First-principles data

According to HSE06@PBE, the (100) surface plane of Al2As5B3 (space group C2, No. 5) (8.2 Å thin film) has a calculated energy gap of 1.2 eV.
According to BLYP, the (11-20) surface plane of ordered Sc0.5Al0.5N (space group R3m, No. 160) (9.8 Å thin film) has a calculated energy gap of 1.9 eV.
According to SCAN, a (111) surface slab of Ir3Zr (around 9 angstroms thick, outermost iridium swapped out for cadmium) has a calculated energy gap of 0.0 eV.
According to PBEsol+D3(BJ), CsK3Tl4O4 (space group P1) has a calculated energy gap of 1.2 eV.